Within r²SCAN, tetragonal rubidium niobium oxide RbNbO₃ (#99) is found to have a stiffness coefficient c11 of 172 GPa, a stiffness coefficient c12 of 110 GPa, a stiffness coefficient c13 of 50.2 GPa, a stiffness coefficient c33 of 37.4 GPa, a stiffness coefficient c44 of 34.9 GPa and a stiffness coefficient c66 of 73.1 GPa. Within r²SCAN, monoclinic yttrium zirconium nitride YZr₅N₆ (#12) is found to have a stiffness coefficient c46 of 32.8 GPa. hexagonal Sr-Mg-Zn compound SrMg₃Zn₃ (#176) was studied in r²SCAN, where its stiffness coefficient c11 equals 41.1 GPa, its stiffness coefficient c12 equals 28.1 GPa, its stiffness coefficient c13 equals 32.1 GPa, its stiffness coefficient c33 equals 85.7 GPa and its stiffness coefficient c44 equals 18.8 GPa. Within r²SCAN, orthorhombic Sc-Zr-Ni-Al compound ScZr₂Ni₃Al₃ (#38) is found to have a stiffness coefficient c44 of 73.6 GPa, a stiffness coefficient c55 of 95.9 GPa and a stiffness coefficient c66 of 98.6 GPa. rhombohedral Zr₃TaC₂N₂ (#166) was studied in r²SCAN, where its stiffness coefficient c11 equals 506 GPa, its stiffness coefficient c12 equals 136 GPa, its stiffness coefficient c13 equals 168 GPa, its stiffness coefficient c33 equals 484 GPa, its stiffness coefficient c44 equals 203 GPa and its stiffness coefficient c14 equals -32.3 GPa. Within r²SCAN, monoclinic Y₄TeSeS₂ (#10) is found to have a stiffness coefficient c44 of 63.6 GPa, a stiffness coefficient c55 of 64.0 GPa, a stiffness coefficient c66 of 42.3 GPa, a stiffness coefficient c15 of -28.2 GPa, a stiffness coefficient c25 of 28.0 GPa and a stiffness coefficient c35 of 0.7 GPa. monoclinic C₁₁H₁₃NO (#4) was studied in r2SCAN+rVV10, where its stiffness coefficient c44 equals 4.9 GPa, its stiffness coefficient c55 equals 5.0 GPa, its stiffness coefficient c66 equals 14.0 GPa, its stiffness coefficient c15 equals 0.7 GPa, its stiffness coefficient c25 equals -0.6 GPa and its stiffness coefficient c35 equals 0.5 GPa. Within r2SCAN+rVV10, orthorhombic Sn₄OS₃ (#31) is found to have a stiffness coefficient c11 of 68.1 GPa, a stiffness coefficient c12 of 33.7 GPa, a stiffness coefficient c13 of 11.9 GPa, a stiffness coefficient c22 of 29.2 GPa, a stiffness coefficient c23 of 7.6 GPa and a stiffness coefficient c33 of 56.5 GPa.